[scalar-relativistic r2SCAN] isolated neutral Cr–Xe diatomic system, lowest-lying state found, unrestricted orbitals: mean-square total spin ⟨S²⟩ at a distance of 0.3 Å = 0.00, mean-square total spin ⟨S²⟩ at a distance of 0.35 Å = 2.01, mean-square total spin ⟨S²⟩ at a distance of 0.4 Å = 6.01, mean-square total spin ⟨S²⟩ at a distance of 0.45 Å = 2.01, mean-square total spin ⟨S²⟩ at a distance of 0.5 Å = 2.01, mean-square total spin ⟨S²⟩ at a distance of 0.6 Å = 2.01
[optB88-vdW//rev-vdW-DF2] CH3C(CH2)CH3(a) → CH3C(CH)CH3(a) + H(a) on the Si-terminated (10-12) face of TaSi2 (remark: the same calculation in rev-vdW-DF2 missed its lab check): Ea from the adsorbed reactant = 0.76 eV, transition-state energy referenced to the vapor-phase reactant = -0.14 eV
[rev-vdW-DF2//r2SCAN+rVV10] bare TiN(100), reaction MoF6 → MoF5* + F*, 1.16 nm² cell (remark: not checked against measurements; the path was followed in a higher electronic state): E(adsorbed products) − E(separated reactants) = -5.76 eV
[r2SCAN meta-GGA] ScOs2 (space group P63/mmc): a = 5.1806 angstrom, c-axis length = 8.5263 angstrom [measured: a = 5.188, c = 8.505 Å (MgZn2 type (C14))]
[r2SCAN + T-matrix and Boltzmann transport] zinc-blende BP (space group F-43m), In on B's site, neutral, 1e20 defects/cm³ (remark: this method missed its lab check): average defect scattering rate of 1.5 THz phonons from the force-constant difference alone = 0.050 ns⁻¹, average defect scattering rate of 2 THz phonons from the force-constant difference alone = 0.16 ns⁻¹, average defect scattering rate of 3 THz phonons from the force-constant difference alone = 0.89 ns⁻¹, average defect scattering rate of 4 THz phonons from the force-constant difference alone = 3.5 ns⁻¹, average defect scattering rate of 6 THz phonons from the force-constant difference alone = 77 ns⁻¹, average defect scattering rate of 8 THz phonons from the force-constant difference alone = 140 ns⁻¹
[DFT (PBEsol)] Ru on Nb(100) in pseudomorphic registry (remark: the same calculation in r2SCAN+rVV10 missed its lab check on wetting): wetting energy per atom for monolayer 1 (relative to unstrained bulk metal, negative if wetting is favorable) = -0.47 eV, ΔEf (ML 2) per atom vs. unstrained bulk metal = 0.92 eV, ΔEf (ML 3) per atom vs. unstrained bulk metal = 0.68 eV, change in surface free energy from the first ML at 0 K, with the metal chemical potential set to the bulk metal = -0.70 J m-2, Eb per atom at 1 ML vs. free atoms (positive = bound) = 8.23 eV, energy per film atom to move the first monolayer from on top of the substrate to just below its top layer = 0.27 eV
[HSE06 hybrid DFT] defect complex of an oxygen vacancy and an added nitrogen atom near the a-SiO2/a-InGaZnO4 heterointerface (model 2), at a depth of 1.2 Å in amorphous InGaZnO4 from interface 1 (remark: one site in one model): integrated spin density in charge state 0 = 1 μ_B, shortest bond distance from the N atom, to a neighbouring Zn, charge state 0 = 1.903 angstrom, q_IAO(N), charge state 0 = -1.03 e, maximum Hirshfeld spin moment on a single atom (N), charge state 0 = 0.82 μ_B
[optB88-vdW//r2SCAN+rVV10] amorphous SiO2 with 4.1 OH/nm², tricarbonyl(trimethylenemethane)ruthenium adsorbed on a full inhibitor layer of trimethoxy(phenyl)silane (bound by SiPh(OMe)3 + H* → SiC8H11O2* + CH4O; 2.1 per nm²), less one molecule per cell,, 1.45 nm² surface unit cell (remark: not checked against measurements; one patch of a glass that a learned potential made; the reference layer relaxed to a lower form; the slab has a lower form): adsorption energy of the intact molecule, negative when bound = -0.99 eV